Simulation summary

Within SevenNet-l3i5+D3(BJ) (machine-learned potential), AgLiCl2 (space group I-42d, tetragonal) is found to have a volume per atom of 22.4 Å^3/atom. Within DFT-PBEsol, CdMgS2 (space group P-4m2, tetragonal) (-1.2% biaxial strain parallel to (001)) is found to have a volume per atom of 23.4 Å^3/atom. Pt2Ru2TiHf3Sb4 (space group C2, monoclinic) was studied in DFT-PBEsol, where its volume per atom equals 20.2 Å^3/atom. Within DFT-PBEsol, BaSrZn2SiAl (space group P3m1) is found to have a volume per atom of 25.9 Å^3/atom. Zn3PdRh2 (space group P4/mmm, tetragonal) (-0.5% biaxial strain parallel to (100)) was studied in DFT-r2SCAN, where its volume per atom equals 13.4 Å^3/atom. Within DFT-r2SCAN, Cu3IrHgMg (space group R3m, rhombohedral) is found to have a volume per atom of 14.8 Å^3/atom. Within PET-OMAD-S+D3(BJ) (machine-learned potential), InGeAsS (space group P3m1, trigonal) is found to have a volume per atom of 23.1 Å^3/atom. SnCuLiMgS4 (space group I-4, tetragonal) was studied in DFT-HSE06, where its volume per atom equals 21.4 Å^3/atom. Within HSE12, Ti3Rh (space group Pm-3m) is found to have a volume per atom of 15.8 Å^3/atom. Within DFT-r2SCAN, V5NbHf2S12 (space group P1, triclinic) (+2.4% biaxial strain parallel to (001)) is found to have a volume per atom of 20.6 Å^3/atom. Within DFT-PBEsol, Cd4BeSe3Te2 (space group Imm2, orthorhombic) is found to have a volume per atom of 27.9 Å^3/atom. Within DFT-r2SCAN, PdV (space group P4/nmm, tetragonal) is found to have a volume per atom of 14.1 Å^3/atom. YOH (space group R-3m, rhombohedral) was studied in DFT-PBEsol, where its volume per atom equals 12.4 Å^3/atom. Within PET-OMat-S+D3(BJ) (machine-learned potential), Al2BaS2Se2 (space group Cccm, orthorhombic) is found to have a volume per atom of 26.9 Å^3/atom. Within optB88-vdW, Sn8AuAgIr2 (space group I4/mmm, tetragonal) is found to have a volume per atom of 24.1 Å^3/atom. Within DFT-PBEsol, BiLu2SbO6 (space group R3, rhombohedral) is found to have a volume per atom of 15.3 Å^3/atom.